Simulation summary

vapor-phase conversion of ReCl5 and SiH2Cl2 into ReHCl4 and SiHCl3 by exchange of ligands | transition-state theory with Eckart tunneling on PW6B95-D3(BJ)//ωB97X-D3(BJ) (remark: not checked against measurements; strong spin-orbit coupling is left out) | log10 of the rate constant in cm³ molecule⁻¹ s⁻¹ (100 °C, high-pressure limit) -22.2 | log10 of the rate constant in cm³ molecule⁻¹ s⁻¹ (200 °C, high-pressure limit) -20.7 | log10 of the rate constant in cm³ molecule⁻¹ s⁻¹ (300 °C, high-pressure limit) -19.7 | log10 of the rate constant in cm³ molecule⁻¹ s⁻¹ (400 °C, high-pressure limit) -19.0
gas-phase conversion of WO2Cl2 to WO2(CH3CH2O)Cl via protonolysis by CH3CH2OH with release of HCl | transition-state theory with Eckart tunneling on PBE0-D3(BJ)//ωB97X-D3(BJ) (remark: the same calculation in ωB97M-V missed its lab check on rates) | log10 of the rate constant in cm³ molecule⁻¹ s⁻¹ (100 °C, high-pressure limit) -16.6 | log10 of the rate constant in cm³ molecule⁻¹ s⁻¹ (200 °C, high-pressure limit) -16.3 | log10 of the rate constant in cm³ molecule⁻¹ s⁻¹ (300 °C, high-pressure limit) -16.1 | log10 of the rate constant in cm³ molecule⁻¹ s⁻¹ (400 °C, high-pressure limit) -15.9